First-principles data

Within HSE06//r²SCAN+rVV10, the reaction H(surface) + 1/2 Br2(g) → Br(surface) + 1/2 H2(g) on partially Br-substituted Ge(111):H (one H per top Ge atom, 0.8 H nm⁻² exchanged for Br) (1.25 nm² cell) (remark: r2SCAN+rVV10 missed its lab check on metals) is found to have a mean reaction energy (from zero up to this coverage) of -1.26 eV.
Within HSE06//r²SCAN+rVV10, the reaction OH(surface) + HBr(g) → Br(surface) + H2O(g) on hydroxylated monoclinic HfO2(001), with 7.6 bridging OH per nm², after replacing 1.9 OH per nm² by Br (1.05 nm² cell) (remark: not checked against measurements) is found to have a mean reaction energy (from zero up to this coverage) of -0.11 eV and a mean reaction energy (from 0.9 per nm² up to this coverage) of -0.16 eV.
The reaction 1/2 N2(g) → N(surface) on initially bare Mo(211), after adsorbing 12.4 N per nm² (0.97 nm² cell) was studied in rev-vdW-DF2//r²SCAN+rVV10 (remark: r2SCAN+rVV10 missed its lab check; a rebuilt layer, which a real surface needn't reach; r2SCAN+rVV10's magnetism here may be an artefact), where its mean reaction energy (from zero up to this coverage) equals -1.50 eV and its mean reaction energy (from 8.3 per nm² up to this coverage) equals -1.32 eV.
The reaction S(g) → S(surface) on S-covered Ag(111) at a coverage of 1.2 S atoms/nm², starting from the clean surface (0.86 nm² cell) was studied in rev-vdW-DF2//r²SCAN+rVV10 (remark: r2SCAN+rVV10 missed its lab check), where its mean reaction energy (from zero up to this coverage) equals -3.71 eV.
Within HSE06//r²SCAN+rVV10, the reaction HF(g) → HF(surface, split or whole) on α-quartz SiO2(10-10) with 7.6 vicinal silanols per nm², after adsorbing 1.5 HF per nm² (1.31 nm² cell) (remark: not checked against measurements) is found to have a mean reaction energy (from zero up to this coverage) of -0.59 eV and a mean reaction energy (from 0.8 per nm² up to this coverage) of -0.53 eV.
The reaction O(surface) + F2(g) → 2 F(surface) + 1/2 O2(g) on initially bare hexagonal La2O3(0001), after replacing 7.5 O per nm² by 2 F each (1.20 nm² cell) was studied in rev-vdW-DF2//r²SCAN+rVV10 (remark: not checked against measurements; a rebuilt layer, which a real surface needn't reach), where its mean reaction energy (from zero up to this coverage) equals -6.15 eV.
The reaction 1/2 Br2(g) → Br(surface) on Br-covered 4H-SiC(11-20) (bare starting surface, 1.9 Br nm⁻²) (1.07 nm² cell) was studied in RPBE//r²SCAN+rVV10 (remark: r2SCAN+rVV10 missed its lab check on metals), where its mean reaction energy (from zero up to this coverage) equals -1.37 eV.
Within r²SCAN+rVV10, the reaction H2O(g) → O(surface) + H2(g) on O-covered Au(111) at a coverage of 13.7 O atoms/nm², starting from the clean surface (0.87 nm² cell) (remark: this method missed its lab check; a rebuilt layer, which a real surface needn't reach) is found to have a mean reaction energy (from zero up to this coverage) of 2.35 eV.
Within HSE06//r²SCAN+rVV10, the reaction OH(surface) + HCl(g) → Cl(surface) + H2O(g) on hydroxylated MgO(111) (13.1 bridging OH/nm²) after OH → Cl exchange at 9.8 sites per nm² (0.92 nm² cell) (remark: not checked against measurements; a rebuilt layer, which a real surface needn't reach) is found to have a mean reaction energy (from zero up to this coverage) of 0.25 eV and a mean reaction energy (from 6.6 per nm² up to this coverage) of 0.40 eV.
The reaction NH2(surface) + 1/2 F2(g) → F(surface) + 1/2 N2(g) + H2(g) on NH2/H-terminated GaN(10-10) (NH2 on every top Ga, H on every top N) with 4.1 NH2 nm⁻² exchanged for F (0.99 nm² cell) was studied in rev-vdW-DF2//r²SCAN+rVV10 (remark: not checked against measurements), where its mean reaction energy (from zero up to this coverage) equals -2.67 eV.
The reaction O(surface) + 2 HCl(g) → 2 Cl(surface) + H2O(g) on rearranged, initially bare monoclinic ZrO2(001) surface in which 0.9 O atoms per nm² have each been replaced by 2 Cl (1.07 nm² cell) was studied in rev-vdW-DF2//r²SCAN+rVV10 (remark: not checked against measurements), where its mean reaction energy (from zero up to this coverage) equals -2.70 eV.
Within rev-vdW-DF2//r²SCAN+rVV10, the reaction H(surface) + 1/2 I2(g) → I(surface) + 1/2 H2(g) on partially I-substituted Si(110):H (one H per top Si atom, 9.6 H nm⁻² exchanged for I) (1.25 nm² cell) (remark: r2SCAN+rVV10 missed its lab check on metals; a rebuilt layer, which a real surface needn't reach) is found to have a mean reaction energy (from zero up to this coverage) of -0.52 eV.
The reaction OH(surface) + HBr(g) → Br(surface) + H2O(g) on hydroxylated tetragonal SrTiO3(001) (SrO termination, reconstructed) with Sr-Sr bridging OH and lattice OH, after replacing 3.3 OH per nm² with Br (1.21 nm² cell) was studied in rev-vdW-DF2//r²SCAN+rVV10 (remark: not checked against measurements), where its mean reaction energy (from zero up to this coverage) equals -0.95 eV and its mean reaction energy (from 1.7 per nm² up to this coverage) equals -0.82 eV.
Within HSE06//r²SCAN+rVV10, the reaction HCl(g) → HCl(surface, split or whole) on β-Si3N4(10-10) with 4.5 NH2 and 4.5 NH per nm², after adsorbing 1.5 HCl per nm² (1.32 nm² cell) (remark: not checked against measurements) is found to have a mean reaction energy (from zero up to this coverage) of -1.18 eV and a mean reaction energy (from 0.8 per nm² up to this coverage) of -1.09 eV.
The reaction N(surface) + 1/2 O2(g) → O(surface) + 1/2 N2(g) on initially bare (100) surface of ZrN after N→O exchange of 9.5 per nm² (0.84 nm² cell) was studied in r²SCAN+rVV10 (remark: not checked against measurements), where its mean reaction energy (from zero up to this coverage) equals -1.59 eV.
Within RPBE//r²SCAN+rVV10, the reaction 1/2 H2(g) → H(surface) on initially bare Ru(10-10), after adsorbing 17.4 H per nm² (0.92 nm² cell) (remark: r2SCAN+rVV10 missed its lab check; r2SCAN+rVV10's magnetism here may be an artefact) is found to have a mean reaction energy (from zero up to this coverage) of -0.33 eV and a mean reaction energy (from 13.1 per nm² up to this coverage) of -0.17 eV.
Within HSE06//r²SCAN+rVV10, the reaction O(surface) + 1/2 S2(g) → S(surface) + 1/2 O2(g) on clean amorphous Al2O3 surface after O-to-S exchange at 14.4 sites per nm² (1.11 nm² cell) (remark: not checked against measurements; a rebuilt layer, which a real surface needn't reach; one patch of a glass that a learned potential made; the slab may be too thin) is found to have a mean reaction energy (from zero up to this coverage) of 2.41 eV.
The reaction NH3(g) → N(surface) + 3/2 H2(g) on initially bare Rh(100), after adsorbing 7.0 N per nm² (1.15 nm² cell) was studied in RPBE//r²SCAN+rVV10 (remark: r2SCAN+rVV10 missed its lab check; r2SCAN+rVV10's magnetism here may be an artefact), where its mean reaction energy (from zero up to this coverage) equals 0.73 eV.
The reaction 1/2 I2(g) → I(surface) on InP(110) + 2.7 I/nm² (adsorbed on the bare surface) (1.47 nm² cell) was studied in HSE06//r²SCAN+rVV10 (remark: r2SCAN+rVV10 missed its lab check on metals; a rebuilt layer, which a real surface needn't reach), where its mean reaction energy (from zero up to this coverage) equals -1.17 eV and its mean reaction energy (from 1.4 per nm² up to this coverage) equals -1.42 eV.
The reaction 1/2 O2(g) → O(surface) on diamond(111), with one H on each top C atom, after adsorbing 2.3 O per nm² (0.88 nm² cell) was studied in r²SCAN+rVV10 (remark: this method missed its lab check on metals), where its mean reaction energy (from zero up to this coverage) equals -1.72 eV and its mean reaction energy (from 1.1 per nm² up to this coverage) equals -1.79 eV.
Within (RPA+rSE)@PBEsol//r²SCAN+rVV10, the reaction HCl(g) → HCl(surface, split or whole) on previously adsorbate-free (111) face of Cu2O loaded with 4.8 HCl per square nanometer (1.24 nm² cell) (remark: not checked against measurements; a rebuilt layer, which a real surface needn't reach) is found to have a mean reaction energy (from zero up to this coverage) of -1.88 eV.
The reaction HBr(g) → Br(surface) + 1/2 H2(g) on initially adsorbate-free p(2×2) buckled-dimer Si0.5Ge0.5(100), bearing 9.8 adsorbed Br atoms per nm² (1.23 nm² cell) was studied in RPBE//r²SCAN+rVV10 (remark: r2SCAN+rVV10 missed its lab check on metals; a rebuilt layer, which a real surface needn't reach; one random arrangement of the alloy), where its mean reaction energy (from zero up to this coverage) equals -0.80 eV.
Within rev-vdW-DF2//r²SCAN+rVV10, the reaction S(g) → S(surface) on S-covered Ir(100) at a coverage of 10.2 S atoms/nm², starting from the clean surface (1.18 nm² cell) (remark: r2SCAN+rVV10 missed its lab check) is found to have a mean reaction energy (from zero up to this coverage) of -4.90 eV.
Within HSE06//r²SCAN+rVV10, the reaction HCl(g) → Cl(surface) + 1/2 H2(g) on In0.5Ga0.5As(110) + 5.5 Cl/nm² (adsorbed on the bare surface) (1.46 nm² cell) (remark: r2SCAN+rVV10 missed its lab check on metals; a rebuilt layer, which a real surface needn't reach; the alloy is an ordered stand-in) is found to have a mean reaction energy (from zero up to this coverage) of -0.74 eV.
Within r²SCAN+rVV10, the reaction HCl(g) → Cl(surface) + 1/2 H2(g) on slab of W(110) with preadsorbed O (0.50 ML, 2×1 pattern, threefold hollow positions) and 3.5 Cl atoms subsequently adsorbed per nm² (1.13 nm² cell) (remark: this method missed its lab check) is found to have a mean reaction energy (from zero up to this coverage) of -1.69 eV.
The reaction H(g) → H(surface) on GaAs(110) + 11.8 H/nm² (adsorbed on the bare surface) (1.35 nm² cell) was studied in HSE06//r²SCAN+rVV10 (remark: r2SCAN+rVV10 missed its lab check on metals; a rebuilt layer, which a real surface needn't reach), where its mean reaction energy (from zero up to this coverage) equals -2.28 eV.
Within rev-vdW-DF2//r²SCAN+rVV10, the reaction HF(g) → F(surface) + 1/2 H2(g) on F-covered Pd(111) at a coverage of 15.3 F atoms/nm², starting from the clean surface (0.79 nm² cell) (remark: r2SCAN+rVV10 missed its lab check; a rebuilt layer, which a real surface needn't reach; its electronic state is in doubt; r2SCAN+rVV10's magnetism here may be an artefact) is found to have a mean reaction energy (from zero up to this coverage) of 0.76 eV.
The reaction S(g) → S(surface) on S-covered Al(100) at a coverage of 12.6 S atoms/nm², starting from the clean surface (1.27 nm² cell) was studied in r²SCAN+rVV10 (remark: this method missed its lab check; a rebuilt layer, which a real surface needn't reach), where its mean reaction energy (from zero up to this coverage) equals -5.09 eV.
The reaction 1/2 F2(g) → F(surface) on F-covered cubic TaN(100) at a coverage of 5.2 F atoms/nm², starting from the clean surface (0.77 nm² cell) was studied in rev-vdW-DF2//r²SCAN+rVV10 (remark: not checked against measurements; r2SCAN+rVV10's magnetism here may be an artefact; the starting surface has a lower form), where its mean reaction energy (from zero up to this coverage) equals -4.53 eV and its mean reaction energy (from 2.6 per nm² up to this coverage) equals -4.48 eV.
The reaction H2O(g) → O(surface) + H2(g) on initially bare Ta(110), after adsorbing 1.1 O per nm² (0.92 nm² cell) was studied in rev-vdW-DF2//r²SCAN+rVV10 (remark: r2SCAN+rVV10 missed its lab check), where its mean reaction energy (from zero up to this coverage) equals -2.61 eV.
Within r²SCAN+rVV10, the reaction N(g) → N(surface) on reconstructed clean C54-TiSi2(001) after adsorption of 3.8 N per nm² (1.57 nm² cell) (remark: not checked against measurements; a rebuilt layer, which a real surface needn't reach) is found to have a mean reaction energy (from zero up to this coverage) of -6.52 eV.
The reaction 1/2 F2(g) → F(surface) on initially bare Nb(110), after adsorbing 19.6 F per nm² (0.92 nm² cell) was studied in RPBE//r²SCAN+rVV10 (remark: r2SCAN+rVV10 missed its lab check; a rebuilt layer, which a real surface needn't reach), where its mean reaction energy (from zero up to this coverage) equals -4.00 eV and its mean reaction energy (from 13.0 per nm² up to this coverage) equals -3.28 eV.